{"compound": "KSeO4", "space_group": "P-1, triclinic", "method": "GGA-PBEsol", "mean electron mass [m_e]": 1.39}